Computed values

r2SCAN+rVV10//rev-vdW-DF2 predicts that the reaction Ru(dmpd)2* → Ru(CH3C(CH2)CHC(CH2)CH2)(dmpd)* + H* on Ru(10-15) precovered with 5.9 O per nm² (1.69 nm² cell, dmpd: 2,4-dimethylpentadienyl) (remark: the same calculation in rev-vdW-DF2 missed its lab check on clean surfaces' barriers; the layer rearranges into a higher form than its reference, and a lower one may exist; the search may have missed a lower arrangement of the layer; it binds differently on the clean surface) has an E$_{TS}$(covered) − E$_{TS}$(clean), both relative to the gas phase of 1.83 eV.